{"formula": "Co7Ag", "sg": "Cm", "xc": "r²SCAN", "atomic volume [Å³ per atom]": 11.5}
{"formula": "Bi5SbS2Te7", "sg": "Cm", "xc": "r2SCAN+D3(BJ)", "atomic volume [Å³ per atom]": 32.8}
{"formula": "Cd8SeSTe6", "sg": "Pm", "xc": "PBEsol", "atomic volume [Å³ per atom]": 31.9}
{"formula": "Sc2TiZn6", "sg": "P6/mmm", "xc": "PET-OMat-S (machine-learned potential)", "atomic volume [Å³ per atom]": 16.8}